Computed values

| Formula | Symmetry | System | Method | Result |
|---|---|---|---|---|
| Hf2TiSe4Te2 | Cm | sheet, 1 layer | r²SCAN+D3(BJ) | cleaving energy 0.35 J m⁻² |
| B2 Mo1 Ni1 | P2_1/m | neutral H interstitial, 32 atoms per supercell | hybrid DFT (HSE06) | DOS within ~0.4 eV of E_F 0.193 states/eV per atom |
| Pb2MoO5 | C2/m | H substituting for O (site 3 of 4), 1 in 20 | DFT (LDA) | cell spin magnetic moment 1 μB |
| Au1 In4 Pd1 Sr2 | Amm2 | - | DFT-PBEsol | DOS within ~0.2 eV of E_F 0.415 states/eV per atom; Hill-averaged shear modulus G_H 26.04 GPa; VRH Young's modulus 67.35 GPa; Poisson's ratio (Hill) 0.293; polycrystalline P-wave velocity 3.342 km/s; speed of sound (shear waves, polycrystal) 1.807 km/s |
| Ru1 Ti2 W1 | P4/mmm | (1 1 0) surface plane, film thickness 4.3 Å | DFT-PBEsol | surface formation energy 2.66 J m⁻² |
| Ag2 Ge1 Hg1 S2 Te2 | C2 | - | DFT-PBEsol | mean atomic volume 26.3 Å^3/atom |
| Cd2 Hg3 S2 Te3 | R3m | - | DFT (LDA) | calculated energy band gap 0.00 eV |
| As1 Pt1 | P6_3/mmc | - | PET-MAD-S 1.6 (machine-learned potential) | formation energy from the elements -0.29 eV/atom |